ilmenite-type MgSnO3 in R-3 / DFT (r2SCAN) / lowest zone-center optical phonon frequency (negative if imaginary): 159.7 1/cm
CaYPt2 in P4/mmm, +1.5% axial strain in the [001] direction / DFT (r2SCAN) (remark: doubtful) / mean magnitude of the group velocity on the Fermi surface: 6.968 10⁵ m/s